B1 BaSe by HSE06@PBE => theoretical smallest direct gap 2.957 eV; vs measured: smallest direct gap = 3.66 eV (NaCl type, single crystal, 2 K, direct gap at X point)
Ti2NbCN2 (I4mm) by r2SCAN+SOC (remark: doubtful: it includes the strain energy of another functional's geometry) => energy of formation -1.44 eV/atom
rhombohedral Y2C (R-3m), -3% uniaxial strain parallel to [0001] by PET-OMat-S (machine-learned potential) => energy relative to the unstrained cell 5.503 meV/atom, uniaxial stress, positive in tension -2.706 GPa
cubic HfPtSi (F-43m) by GGA-PBE => mean electron mass 1.07 m_e